First-principles data

Compound; Case; Method; Remark; Energy of segregation from the most favorable bulk Ru site (negative for exothermic segregation) [eV]
interstitial O at the (10 -9 -1 7)/(5 -11 6 7) asymmetric grain boundary (22°) of hcp Ru; site at rank 40 of 136 in descending stability according to a machine-learned interatomic potential, solute atoms per area 0.84 nm⁻²; r²SCAN; not checked against measurements; -1.73